[r2SCAN+rVV10] GaNi2Ce in Pnma: bulk modulus = 116 GPa
[r²SCAN] PdCuPbSe3 in P2_12_12_1: bulk modulus = 48 GPa
[DFT-LDA] Ti2Zr in P6/mmm: bulk modulus = 118 GPa
[r²SCAN] LaRu2Ge2 in I4/mmm: bulk modulus = 124 GPa
[r²SCAN] RuMnAs2 in P2_1/m: bulk modulus = 105 GPa
[r2SCAN+rVV10] Ga2BaSiS6 in P1: bulk modulus = 41 GPa
[r²SCAN] AgCs2F4 in Cmce: bulk modulus = 31 GPa
[r2SCAN+rVV10] TlGd3O in Pm-3m: bulk modulus = 86 GPa
[r²SCAN] Bi3AsSe3 in P2_1/m: bulk modulus = 22 GPa
[r²SCAN] ZrY3O6 in P2_1/m: bulk modulus = 151 GPa
[r²SCAN] SmKF4 in Pnma: bulk modulus = 69 GPa
[r²SCAN] SnAlCuSe4 in I-4: bulk modulus = 42 GPa
[r²SCAN] NiW2B2 in Immm: bulk modulus = 348 GPa